First-principles data

## dissociation of adsorbed TaF5 into TaF4* and F* on Al-terminated Al3Ta(110)
rev-vdW-DF2 results
remark: this method missed its lab check
Ea from the adsorbed reactant: 0.11 eV
transition-state energy relative to the gas-phase reactant: -2.10 eV

## extra Al atom in amorphous SiOₓ with x = 1.75, charge +1, mean over cells' lowest sites
r2SCAN results
remark: the glass is a bond-switching model
net magnetic moment (spin): 0 Bohr magnetons

## the gas-phase dissociative ionization e⁻ + WO(OMe)2 → WO(OMe)⁺ + OCH3 + 2 e⁻
B2GP-PLYP-D3(BJ)//ωB97X-D3(BJ) results
remark: not checked against measurements; a ground state's spin is unsure
reaction threshold energy from thermochemistry at 0 K: 12.65 eV

## isolated neutral Ar–Ag atom pair, lowest electronic state found, relative to the separate atoms
scalar-relativistic LDA results
remark: not checked against measurements
pair interaction energy at an interatomic distance of 2 Å: 1.540 eV
pair interaction energy at an interatomic distance of 2.2 Å: 0.566 eV
pair interaction energy at an interatomic distance of 2.4 Å: 0.161 eV
pair interaction energy at an interatomic distance of 2.6 Å: -0.005 eV
pair interaction energy at an interatomic distance of 2.8 Å: -0.066 eV
pair interaction energy at an interatomic distance of 3 Å: -0.082 eV

## gas-phase DEA reaction e⁻ + FeO → Fe⁻ + O
B2GP-PLYP-D3(BJ)//ωB97X-D3(BJ) results
remark: not checked against measurements
reaction threshold energy from thermochemistry at 0 K: 3.30 eV

## O vacancy near the interface of amorphous Al2O3 on cubic bixbyite In2O3(001), 7.3 Å into the bixbyite In2O3 from interface 1, total charge 0, reaction: the O vacancy + H2 → 2 H on its cations
r2SCAN+rVV10 results
remark: one path at one site in one model; an end point may not be fully relaxed; may include a change elsewhere in the stack; not checked against measurements
reverse barrier: 1.34 eV

## Mo3Pt2N (P4132), r2SCAN structure
r2SCAN + Boltzmann transport with a constant mean free path results
remark: this method missed its lab check; the bands' parts of the mean Hall coefficient nearly cancel, so unequal scattering could change even its sign
low-field Hall coefficient R0 at T = 295 K: -2.72 ×10⁻¹⁰ m³/C

## wurtzite AlN, N-on-Al antisite defect, charge -1, spin 1/2, about Cs symmetry, nucleus: N with 1 N at 1.45 Å and 3 Al at 1.92 to 2.06 Å, 1.45 Å from the atom with the most spin, mean of 2 alike
r2SCAN on HSE06 geometries results
remark: in a test radical the isotropic part was over 25% off the all-electron value
¹⁴N Fermi contact hyperfine constant: 6.08 MHz
¹⁴N anisotropic hyperfine constant b (A∥ = a + 2b): 5.94 MHz

## amorphous MoO3 with 4.1 OH per nm² (a model of molybdenum's native oxide), tetrakis(dimethylamido)hafnium adsorbed on a full inhibitor layer of aniline (bound by aniline + OH* → C6H6N* + H2O; 2.7 per nm²), less one molecule per cell,, 1.46 nm² cell
optB88-vdW//r2SCAN+rVV10 results
remark: not checked against measurements; one patch of a glass that a learned potential made
energy of molecular adsorption, with negative values meaning bound: -1.94 eV

## diffusion of the Ni vacancy along the coincidence interface of NiAl(110) with Ru(0001), matched at 8:15 surface cells, rotated by 30°, Ru strained by -0.2% and -2.2%
PBEsol results
remark: the same calculation in r2SCAN missed its lab check; an idealized interface
point-defect segregation energy from bulk NiAl (negative if exothermic): -0.34 eV

## non-crystalline SiO2 with 4.1 surface OH groups per square nanometer, MoO2Cl2 adsorbed on a full inhibitor layer of (3-aminopropyl)triethoxysilane (bound by APTES + H* → SiC7H18NO2* + C2H6O; 1.4 per nm²), less one molecule per cell,, 1.45 nm² cell
optB88-vdW//r2SCAN+rVV10 results
remark: not checked against measurements; one patch of a glass that a learned potential made; the slab has a lower form
energy of molecular adsorption, with negative values meaning bound: -1.22 eV

## hydrogen transfer to the surface (SiH4* → SiH3* + H*) on Si-terminated C54-TiSi2(111) with an initial Br adatom density of 8.8 nm⁻², 1.36 nm² cell
RPBE//rev-vdW-DF2 results
remark: not checked against measurements; the surface itself rearranges; the layer rearranges into a lower form than its reference; an adsorbed state may be short-lived; the layer has a lower arrangement that the search missed; the search may have missed a lower arrangement of the layer; may include a further rebuilding of the surface; the layer is metastable
reaction energy for separately adsorbed reactants and products: 0.88 eV

## isolated neutral Ti–Sr atom pair, lowest electronic state found, relative to the separate atoms
scalar-relativistic MP2 results
remark: not checked against measurements
pair interaction energy at an interatomic distance of 0.9 Å: 199.7 eV
pair interaction energy at an interatomic distance of 1 Å: 129.6 eV
pair interaction energy at an interatomic distance of 1.1 Å: 84.89 eV
pair interaction energy at an interatomic distance of 1.2 Å: 55.87 eV
pair interaction energy at an interatomic distance of 1.3 Å: 37.08 eV
pair interaction energy at an interatomic distance of 1.4 Å: 24.76 eV

## the gas-phase reaction [GaMe2(OH)]2 → 2 GaMe2(OH)
a collision-limit estimate on PBE0-D3(BJ) results
remark: not checked against measurements
log10 of an upper bound on the high-pressure rate constant in s⁻¹ at 200 °C: 1.5
log10 of an upper bound on the high-pressure rate constant in s⁻¹ at 300 °C: 4.7
log10 of an upper bound on the high-pressure rate constant in s⁻¹ at 400 °C: 7.0

## Mo(NH3)Cl2 adsorbed on the Mo/N-terminated (001) surface of β-Mo2N
optB88-vdW//rev-vdW-DF2 results
remark: the same calculation in rev-vdW-DF2 missed its lab check
E_f (vs. Mo(s), HCl(g), NH3(g), H2(g)): -4.13 eV

## Cu (Fm-3m), adsorbed atomic O on the (111) surface, unreconstructed, with the B step (close-packed, with a triangular microfacet), on the vicinal (332) surface with terraces 11.7 Å wide, one O per 7.6 Å of step, with O in the terrace's middle, in an hcp hollow, bonded to 3 Cu of the terrace
PBEsol results
Δz above the unrelaxed top layer of the terrace: 1.15 Å
minimum O-Cu distance: 1.88 Å

## dissociation of adsorbed Si3H8 into SiH3SiHSiH3* and H* on Si-terminated TaSi2(10-12)
harmonic transition-state theory on RPBE//rev-vdW-DF2 results
remark: an adsorbate has partly split; the barrier may be too low, as DFT didn't follow the whole path; it probably has a faster way to split
log10 of the reverse rate constant in s⁻¹ at 300 °C, per site at unit coverages: 7.0

## rutile TiO2 with 3 Ga substituting for Ti and 1 Ga interstitial per 16 formula units, lowest arrangement found, stress-free, space group P1, the ideal rutile cell's axes a ≤ b
PBEsol results
remark: not checked against measurements; the rutile cell can't hold a distortion that may lower it; undoped rutile TiO2 comes out much too soft; includes local shifts around the defects
average polar displacement of Ti along a: 0.012 Å
average polar shift of Ti in the b direction: 0.006 Å
mean polar off-centring of titanium along the c axis: 0.018 Å
point-charge polarization with formal ionic charges: 3.4 μC/cm2

## amorphous Mo3Al, melt-quenched
PBEsol results
remark: a learned potential made the glass
d_min(Al–Al): 2.45 Å
min. Al-to-Mo NN distance: 2.45 Å
d_min(Mo–Mo): 2.31 Å

## diamond-cubic Ge (Fd-3m, #227), diffusion of interstitial Al, path: the lowest for long-range travel, charge +1
r2SCAN results
remark: this method missed its lab check
energy barrier to migration with the cell volume changed hydrostatically by -1.5%: 0.991 eV
energy barrier to migration with the cell volume changed hydrostatically by +1.5%: 0.944 eV
migration energy at -2% biaxial strain in the (001) plane for the most favorable orientation: 1.002 eV
migration energy at +2% biaxial strain in the (001) plane for the most favorable orientation: 0.918 eV
Em under [110] uniaxial stress at -1% strain (most favourable orientation): 0.961 eV
Em under [110] uniaxial stress at +1% strain (most favourable orientation): 0.940 eV

## CaF2 (Fm-3m), Hf on Ca's site
G0W0 from r2SCAN + r2SCAN relaxation energies results
remark: spin-orbit coupling matters here, and is left out; less sure for a partly filled d or f shell; the host's gap may be too narrow; not converged with the cell's size; not checked against measurements
(2+/+) charge transition level above the VBM: 8.32 eV

## YPd2Ge (Pnma), r2SCAN structure, axes c < b < a
PBEsol results
⟨vF⟩: 3.42 ×10⁵ m/s

## low-density a-InGaZnO4 (ρ = 4.75 g/cm³), O atom (bonded to 1 In and 2 Ga at 1.82 to 2.10 Å) (the higher in coupling of 2 such), defect-free, quenched sample 4
r2SCAN with semicore states results
remark: such values missed their lab check; a learned potential made the glass
NQCC C_Q for ¹⁷O: 5.47 MHz

## CH2OH(ads) → HCHO(ads) + H(ads) on Al3Sc(111) with mixed Al/Sc termination
harmonic transition-state theory on rev-vdW-DF2 results
remark: this method missed its lab check on barriers
log10(kf/s⁻¹) at 200 °C: 8.2
log10(kf/s⁻¹) at 300 °C: 9.0
log10(kf/s⁻¹) at 400 °C: 9.5
log10 of the reverse rate constant in s⁻¹ at 300 °C, per site at unit coverages: -1.5